DFT (PBEsol) run on OsO2 in Pa-3, r2SCAN structure finished: ⟨vF⟩ = 2.97 ×10⁵ m/s
LAK run on hexagonal Mo2Hf in P6_3/mmc, r²SCAN geometry finished: ⟨vF⟩ = 5.17 ×10⁵ m/s
DFT (PBEsol) run on orthorhombic La3B2N4 in Immm, crystal structure from r²SCAN, cell edges a, b, c in order of increasing length finished: ⟨vF⟩ = 5.12 ×10⁵ m/s
DFT (PBEsol) run on monoclinic Au2Ni4Si7 in C2/m, r²SCAN geometry, b < c < a setting finished: ⟨vF⟩ = 7.96 ×10⁵ m/s